zinc-blende InP (space group F-43m), C on In's site, in the growth that favours it most, with chemical potentials relative to the elements of 0 eV for C and -0.71 eV for In | r2SCAN+rVV10 with HSE06 band edges (remark: not checked against measurements) | E_f(q = +1, E_F = E_VBM): 3.41 eV | E_f(q = 0, E_F = E_VBM): 4.28 eV | E_f(q = -1, E_F = E_VBM): 5.53 eV | E_f(q = -2, E_F = E_VBM): 7.34 eV | E_f(q = -3, E_F = E_VBM): 9.26 eV | defect formation energy at mid-gap: 4.11 eV